Formula & Space group & Functional & Result \\
\hline
AgAu5Al & P4/mmm & r2SCAN meta-GGA & rigidity modulus 23.2 GPa; tensile modulus 65.6 GPa; Poisson coefficient 0.42; ρ 14.9 g/cm3; bulk modulus B 129 GPa; elastic anisotropy index Aᵁ 1.1 \\
monoclinic HfP₂S₈ & C2/m & r2SCAN+rVV10 & atomic volume 24.0 Å^3/atom \\
MnRh14Cu & P4/mmm & r2SCAN meta-GGA & minimum Mn–Rh interatomic distance 2.68 Å; minimum Rh–Cu interatomic distance 2.68 Å; d_NN(Rh–Rh) 2.68 Å \\
CaLaCuGa & F-43m & r2SCAN meta-GGA & ΔE_f -0.34 eV/atom \\
tetragonal Ti₅PtZn₂ & I4/mmm & r2SCAN meta-GGA & magnetization M 0.00 Bohr magnetons per atom \\
TiNbZn4 & Pmmm & r2SCAN meta-GGA & magnetization M 0.00 Bohr magnetons per atom \\
monoclinic LiAlB₂O₅ & C2/c & r2SCAN meta-GGA & elastic modulus c44 24.6 GPa; elastic modulus c55 19.1 GPa; elastic modulus c66 50.0 GPa; elastic modulus c15 4.2 GPa; elastic modulus c25 5.2 GPa; elastic modulus c35 3.2 GPa \\
monoclinic Bi₃InS₆ & P2₁/m & r2SCAN+rVV10 & hole density-of-states effective mass 0.75 mₑ; 300 K effective density of valence-band states N_V 1.6e+19 cm^-3; energy spacing of the two uppermost valence bands 0.84 eV \\